First-principles data

Within hybrid DFT (HSE06), BiAl40N39 (space group Cm) is found to have a theoretical electronic band gap Eg with SOC included of 2.96 eV.
Nb5Au2Zn (space group P4/mmm, #123) was studied in DFT (r2SCAN), where its atomic volume equals 17.5 Å³ per atom.
Within DFT (r2SCAN), Al8C3N4 (space group R3m, #160) is found to have a volumetric mass density of 3.12 g cm⁻³, a formation energy ΔEcp relative to the most competing phases of 54 meV atom⁻¹ and a cohesive energy per atom of 5.63 eV atom⁻¹. In the lab, Al8C3N4 (R-3m) shows a density of 3.05 g/cm³.
Within r²SCAN+rVV10, Zn2P2S6 (space group P-1) is found to have a rigidity modulus of 14.1 GPa and a Young's modulus (Y) of 34.9 GPa.